DFT results

| crystal | space group | theory | electron effective mass m* [m0] |
|---|---|---|---|
| Mg$_2$Cd$_3$SeTe$_4$ | R3m, No. 160 | r²SCAN | 0.14 |